{"formula": "Zr₃S₂Se₄", "sg": "#156", "xc": "rev-vdW-DF2", "formation enthalpy [eV per atom]": -1.48}